Simulation summary

* ordered Na₁.₅Li₀.₅NpS₃ [C2/m]: r2SCAN hole mass (along b) 7.3 m_e, hole mass (at 5° from [10−1]) 17 m_e, hole mass (at 4° from [101]) 29 m_e
* Al₂Pd₈Hf [Immm]: r2SCAN states at the Fermi level per eV per atom of its element (Hf 5d) 0.53, states at the Fermi level per eV per atom of its element (Pd 4d) 0.18, states at the Fermi level per eV per atom of its element (Al 3p) 0.35
* AuAgMg₂ [Fm3̄m]: r2SCAN mean Bader charge (Mg) 1.59 e, mean Bader charge (Ag) -1.09 e, mean Bader charge (Au) -2.09 e
* ZrNiF₆ [Fm3̄m]: r2SCAN+U calculated band gap 5.54 eV
* TaKB₂O₆ [Pmn2₁]: HSE06 calculated band gap 5.29 eV
* Am₂UN₄ [Pbam]: r2SCAN nearest neighbours (U–N) 2.10 Å, nearest neighbours (Am–N) 2.36 Å
* GaOsSc₂ [P4/mmm]: r2SCAN formation energy -0.64 eV/atom
* PuPa₂LiS₄ [P2/m]: r2SCAN plasma frequency 1.24 eV, rms Fermi velocity 1.72 ×10⁵ m/s, resistivity times mean free path 59.8 ×10⁻¹⁶ Ω m², lowest plasma frequency 1.07 eV, highest plasma frequency 1.52 eV, resistivity times mean free path along best axis 39.7 ×10⁻¹⁶ Ω m²
* CuLi₂P₄O₁₂ [P1̄]: r2SCAN shifted to the HSE06 gap refractive index at 589 nm (at 52° from a) 1.54, refractive index at 589 nm (at 47° from c) 1.59, refractive index at 589 nm (at 38° from a) 1.64
* Ni₂BiSbO₆ [R3]: r2SCAN+U shifted to the HSE06 gap onset of direct absorption at 1 per μm 3.75 eV, calculated onset above band gap 0.14 eV, onset of direct absorption at 10 per μm 3.97 eV, direct absorption at 589 nm 0.00 per μm, efficiency of an ideal solar cell 0.5 μm thick by direct absorption 0.4 %
* Al₆Ga₂Mg [C2/m]: r2SCAN elastic constant (C11) 103 GPa, elastic constant (C12) 60.9 GPa, elastic constant (C13) 62.5 GPa, elastic constant (C22) 108 GPa, elastic constant (C23) 58.7 GPa, elastic constant (C33) 110 GPa
* SnMg [C2/m]: r2SCAN field gradient Vzz (Mg) -0.36 ×10²¹ V/m², field gradient's asymmetry (Mg) 0.88, quadrupole coupling size (Mg) 1.72 MHz, highest NQR line (Mg) 0.466 MHz, field gradient Vzz (Sn) -13.5 ×10²¹ V/m², field gradient's asymmetry (Sn) 0.50
* Zn₂Ag₂KCl₇ [R32]: r2SCAN + SOC valence spin splitting 0.00 meV, conduction spin splitting 0.00 meV
* NpLaBaO₆ [P3̄1c], Np-237 Moessbauer spectrometry: r2SCAN isomer shift against NpAl2 (Np) -81 mm/s, quadrupole coupling (Np) 63.82 mm/s, field gradient Vzz (Np) 32.6 ×10²¹ V/m², field gradient's asymmetry (Np) 0.00
* Cu2SnGeAs4 [I-4]: r2SCAN electrons per atom (filled shells, Cu 3d) 9.7, band centre from the Fermi level (filled shells, Cu 3d) -3.00 eV, electrons per atom (filled shells, Sn 5s) 1.4, band centre from the Fermi level (filled shells, Sn 5s) -7.66 eV, electrons per atom (filled shells, Sn 5p) 2.2, electrons per atom (filled shells, Ge 4s) 1.4
* C₉H₆O₂ [P1̄]: r2SCAN+rVV10 elastic constant (C44) 13.5 GPa, elastic constant (C55) 4.6 GPa, elastic constant (C66) 6.4 GPa, elastic constant (C14) 1.5 GPa, elastic constant (C15) -0.8 GPa, elastic constant (C16) 0.5 GPa
* GaZn₄Ag₈ [C2/m]: r2SCAN states at the Fermi level per eV per atom of its element (Ag 4d) 0.041, states at the Fermi level per eV per atom of its element (Zn 3d) 0.005, states at the Fermi level per eV per atom of its element (Ga 4s) 0.082, states at the Fermi level per eV per atom of its element (Ga 4p) 0.55
* Ru₆LaGe₃Si [P6̄m2]: r2SCAN bulk modulus 202 GPa
* Rb2Li2ZrSe4 [C2/m]: HSE06 calculated least direct gap 1.68 eV, calculated band gap with spin-orbit coupling 1.60 eV
* Ag₁₅Pd₂Ba₂ [R3̄m]: r2SCAN interband ε2 (0.5 eV) 111, interband ε2 (0.75 eV) 48, interband ε2 (1 eV) 30, interband ε2 (1.25 eV) 25, interband ε2 (1.5 eV) 16, interband ε2 (2 eV) 8.7
* Y2MgIn3 [Fmmm]: r2SCAN mean Bader basin volume (Y) 19.1 Å³, mean Bader basin volume (Mg) 8.5 Å³, mean Bader basin volume (In) 34.5 Å³
* In₄CsCl₅ [C2/m]: HSE06 calculated least direct gap 2.66 eV, calculated band gap with spin-orbit coupling 2.58 eV
* AlZr₃ [Pmmn]: r2SCAN plasma frequency 2.75 eV, rms Fermi velocity 2.87 ×10⁵ m/s, resistivity times mean free path 19.8 ×10⁻¹⁶ Ω m², lowest plasma frequency 2.19 eV, highest plasma frequency 3.02 eV, resistivity times mean free path along best axis 17.0 ×10⁻¹⁶ Ω m²
* PtLa₂Te [R3m]: r2SCAN+rVV10 interband ε2 (0.5 eV) 52, interband ε2 (0.75 eV) 35, interband ε2 (1 eV) 15, interband ε2 (1.25 eV) 16, interband ε2 (1.5 eV) 10, interband ε2 (2 eV) 3.4